2H-phase MoS$_{2}$ (P63/mmc) with 1% Se-for-S substitution (dopant concentration 3.7×10²⁰ cm⁻³) (periodically doped bulk layered solid, neutral dopants, cell held at the pristine r2SCAN+rVV10 size and shape, no spin-orbit interaction) was studied in LAK on r2SCAN+rVV10 geometries (remark: the same calculation in HSE06 missed its lab check), where its calculated doping-induced change in the separation of the host-like conduction and valence band edges equals -0.003 eV.
Within TASK on r2SCAN geometries, ZnTe:Al (F-43m, N_Al = 5.6×10²⁰ cm⁻³, 3.12% of Zn sites) (periodic doping, neutral charge state, lattice vectors held at pristine r2SCAN+rVV10 values, SOC off) (remark: the same calculation in HSE06 missed its lab check) is found to have a calculated doping-induced change in the separation of the host-like conduction and valence band edges of -0.024 eV.
Within LAK on r2SCAN geometries, rutile GeO2 (P42/mnm) with Si on 4.17% of the Ge sites (1.5×10²¹ cm⁻³) (periodic array of neutral dopants, at the undoped r2SCAN lattice, no spin-orbit coupling) (remark: the same calculation in HSE06 missed its lab check) is found to have a calculated doping-induced change in the separation of the host-like conduction and valence band edges of -0.007 eV.
GaSb (F-43m) with In on 3.12% of the Ga sites (5.5×10²⁰ cm⁻³) (periodic array of neutral dopants, at the undoped r2SCAN+rVV10 lattice, no spin-orbit coupling) was studied in LAK on r2SCAN geometries (remark: the same calculation in HSE06 missed its lab check), where its calculated doping-induced change in the separation of the host-like conduction and valence band edges equals 0.014 eV.
InGaZnO$_{4}$:Tl (R3m, 11.1% substitution on the Zn site, [Tl] = 1.4×10²¹ cm⁻³) (non-SOC calculation, crystal with distinct Ga and Zn layers, ordered array of charge-neutral dopants, undoped lattice constants from r2SCAN) was studied in HSE06 on r2SCAN geometries (remark: this method missed its lab check), where its calculated doping-induced change in the separation of the host-like conduction and valence band edges equals -0.349 eV.
CdTe:Sb (F-43m, N_Sb = 9.0×10²⁰ cm⁻³, 6.25% of Te sites) (periodic doping, neutral charge state, lattice vectors held at pristine r2SCAN+rVV10 values, SOC off) was studied in DFT-r2SCAN (remark: the same calculation in HSE06 missed its lab check), where its calculated doping-induced change in the separation of the host-like conduction and valence band edges equals -0.110 eV.
Within TASK on r2SCAN geometries, InAs (F-43m) with Sb on 3.12% of the As sites (5.6×10²⁰ cm⁻³) (periodic array of neutral dopants, at the undoped r2SCAN+rVV10 lattice, no spin-orbit coupling) (remark: the same calculation in HSE06 missed its lab check) is found to have a calculated doping-induced change in the separation of the host-like conduction and valence band edges of 0.004 eV.
anatase TiO$_{2}$ (I41/amd) with Ge at 1.56% of the Ti positions and a dopant density of 4.6 × 10²⁰ /cm³ (periodically repeated neutral dopants, lattice constants fixed at the undoped r2SCAN values, no SOC) was studied in LAK on r2SCAN geometries (remark: the same calculation in HSE06 missed its lab check), where its calculated doping-induced change in the separation of the host-like conduction and valence band edges equals 0.019 eV.